Calculated properties

| formula | symmetry | system | method | half the trace of the surface stress tensor (tensile positive) [N/m] |
|---|---|---|---|---|
| HfTi4N4 | I4/m | (101)-oriented surface, Ti-terminated, with N and Ti beneath | DFT (r2SCAN) | 0.4 |